Calculated properties

amorphous SiO2 with 4.1 F per nm², etch step (*O)2SiF2 + CHF3(g) → (*O)SiF3 + *OCHF2 (CHF3 breaking the Si-O back bond), at the Si that starts bonded to F at 1.56, F at 1.58, O at 1.60 and O at 1.61 Å, whose 1.61 Å bond breaks, 1.45 nm² cell by RPBE//r2SCAN+rVV10 (remark: not checked against measurements; one patch of a glass that a learned potential made; one site of one small amorphous model; the surface is metastable, as it has a lower form) → pre-reaction adsorption energy (negative = favorable) 0.30 eV, product energy relative to the separated reactants 0.42 eV
Si(111), with one H on each top Si atom, etch step (*Si)2Si(OH)2 + H2O(g) → (*Si)Si(OH)3 + *SiH (H2O breaking the Si-Si back bond; once the site has reacted with 1 H2O), 1.15 nm² cell by rev-vdW-DF2//r2SCAN+rVV10 (remark: not checked against measurements) → pre-reaction adsorption energy (negative = favorable) -0.46 eV, product energy relative to the separated reactants -0.61 eV, reaction energy at the most favourable site found (product relative to separated reactants) -0.66 eV
hydrogen-covered 4H-SiC(11-20), reaction SiHCl(g) + H* → SiH2Cl* (insertion in a surface bond) at a surface Si atom, 1.07 nm² cell by rev-vdW-DF2//r2SCAN+rVV10 (remark: not checked against measurements) → adsorption energy prior to reaction, negative for binding -0.73 eV, reaction energy from separated reactants to product -1.90 eV
Si0.5Ge0.5(100)-(2×1), with one H on each dimer atom, etch step (*Ge)(*Si)SiF2 + HF(g) → (*Si)SiF3 + *GeH (HF breaking the Si-Ge back bond; once the site has reacted with 1 HF), at a site where one Si atom starts bonded to F at 1.60, F at 1.60, Si at 2.35, Ge at 2.38 Å, 1.22 nm² cell by r2SCAN+rVV10 (remark: not checked against measurements; one random arrangement of the alloy) → pre-reaction adsorption energy, negative for a bound state -0.20 eV, reaction energy relative to the separated reactants -1.12 eV